Simulation summary

At the PBEsol level, the (110) surface of TbPd2Sn (space group Fm-3m) (9.5 Å film) shows a ⟨d_NN⟩ of 2.787 Å, a film thickness t from the outermost nuclear positions of 7.761 Å and a shortest interatomic distance of 2.769 Å.

At the SCAN+rVV10 level, a phosphorus atom occupying a silicon lattice site (site 5 of 5) in Sn5Ge2Si5 (space group P3m1, #156) (1 in 15) (remark: doubtful: it includes the strain energy of another functional's geometry) shows a substitution energy of 0.48 eV.

At the MS-PBEl level, Ca2Rh4AlSi3 (space group C222, #21) shows a DOS near E_F (about ±0.4 eV) of 0.426 states/eV per atom.

According to MACE-MPA-0 (machine-learned potential), MnIrSi2 (space group C2/m, #12) has a bulk modulus K of 237 GPa.

At the r2SCAN level, a neutral Sc vacancy (site 1 of 2) in Sc4GaC2Bi (space group P-6m2) (32-atom cell) shows a DOS near E_F (about ±0.4 eV) of 0.435 states/eV per atom.

At the rev-vdW-DF2 level, neutral antisite yttrium on the silver sublattice in YAgAl (space group P-6m2, #187) (36-atom cell, from the pure elements) (remark: doubtful: it includes the strain energy of another functional's geometry) shows a defect formation enthalpy ΔH_f of 1.45 eV.

At the PBEsol level, a (11-20) slab of Sc4Pd2AuIn (space group R-3m, #166) (11.8 Å film) shows an E_surf of 1.23 J/m2.

According to PBEsol, the (100) surface of ScHf2Zn9 (space group C2/m) (12.5 Å film) has an E_surf of 1.61 J/m2.

According to MS-PBEl, Ir substituting for V in Ba3V2O8 (space group R-3m) (1 in 8) (remark: doubtful: it includes the strain energy of another functional's geometry) has a substitution energy of 8.88 eV.

At the HSE06 level, an aluminum atom occupying a cadmium lattice site in K2NaCdF6 (space group I4/m, #87) (1 in 4) shows a DOS near E_F (about ±0.4 eV) of 0.389 states/eV per atom.

At the r²SCAN+SOC level, an aluminum atom occupying a zinc lattice site in Ba4AgZn (space group P4/mmm, #123) (1 in 4) (remark: doubtful: the average over energy may be far from the value at the Fermi level itself, and can even change the other way) shows a DOS near E_F (about ±0.4 eV) of 0.980 states/eV per atom.

According to BEEF-vdW, a (100) slab of Ag2CuSnTe4 (space group I-42m, #121) (9.2 Å film) has a DOS near E_F (about ±0.2 eV) of 0.498 states/eV per atom.